DFT results

B2 IrAl in Pm-3m, cubic, under 4 GPa by revTPSS => N(E) within ~0.2 eV of EF 0.264 states/eV per atom, average Fermi velocity 4.545 10⁵ m/s
Hf2PdAs4 (hafnium palladium arsenide) in P-4m2, tetragonal, applied [110]–[001] shear of +2.25% by sX-LDA => N(E) within ~0.2 eV of EF 0.296 states/eV per atom
LaErAg2Si2 (lanthanum erbium silver silicide) in P-3m1, trigonal by DFT (r2SCAN) => N(E) within ~0.2 eV of EF 0.723 states/eV per atom, spin polarisation in the vicinity of the Fermi level -77.40 %, max. atomic spin moment ms 2.826 μB
AgNiS2 in P63/mmc by v2-sregTM (remark: doubtful) => N(E) within ~0.2 eV of EF 0.624 states/eV per atom
Pb2ZrTaO6 (lead zirconium tantalum oxide) in Fm-3m, cubic by DFT (r2SCAN) => N(E) within ~0.2 eV of EF 0.422 states/eV per atom, Hill shear modulus 45.70 GPa, modulus of elasticity (Hill average) 126.7 GPa, C11 340.4 GPa, C12 108.0 GPa, C44 21.57 GPa
BaCu4As2 in R-3m by DFT (LDA) => N(E) within ~0.2 eV of EF 0.250 states/eV per atom
1T-PdTe2, applied [0001]–[1-100] shear of +1.5% by AM05 => N(E) within ~0.2 eV of EF 0.504 states/eV per atom, average Fermi velocity 6.329 10⁵ m/s, elastic strain energy 0.269 meV per atom, σ_shear 0.326 GPa
intermetallic Sc3CoIn2 in P4/mmm, tetragonal by TASK => N(E) within ~0.2 eV of EF 0.341 states/eV per atom, spin polarisation in the vicinity of the Fermi level -15.45 %, max. atomic spin moment ms 1.460 μB
MgInSnSb (magnesium indium tin antimonide) in P4mm, tetragonal, uniaxial strain ε = -1.5% along [001] by DFT (r2SCAN) (remark: doubtful) => N(E) within ~0.2 eV of EF 0.375 states/eV per atom, average Fermi velocity 10.04 10⁵ m/s, elastic strain energy 0.430 meV per atom
Ti3TaIn2C2 (titanium tantalum indium carbide) in P3m1, trigonal by DFT (r2SCAN) => N(E) within ~0.2 eV of EF 0.353 states/eV per atom, Hill shear modulus 107.5 GPa, modulus of elasticity (Hill average) 260.5 GPa, C11 308.0 GPa, C12 71.95 GPa, C13 82.70 GPa
Sn2Te3 in R-3m by DFT (r2SCAN) => N(E) within ~0.2 eV of EF 0.483 states/eV per atom
Ba2PtCuSb2 (barium platinum copper antimonide) in P-6m2, hexagonal, under biaxial strain of +3% in the (0001) plane by TASK => N(E) within ~0.2 eV of EF 0.470 states/eV per atom
Ti4SnSiC2 in P-6m2 by hybrid DFT (HSE06) => N(E) within ~0.2 eV of EF 0.312 states/eV per atom
intermetallic Fe4PdAl5 in P4/mmm, tetragonal by rMS-RPBEl => N(E) within ~0.2 eV of EF 0.799 states/eV per atom, spin polarisation in the vicinity of the Fermi level -59.53 %, max. atomic spin moment ms 0.749 μB
intermetallic MnNiAl2 in P4/mmm, tetragonal by PBEsol+SOC => N(E) within ~0.2 eV of EF 0.490 states/eV per atom, max. atomic spin moment ms 2.298 μB, max. abs. orbital moment on a single atom 0.022 μB
Co6N in P-31m, no spin by vdW-DF-C09 => N(E) within ~0.2 eV of EF 2.439 states/eV per atom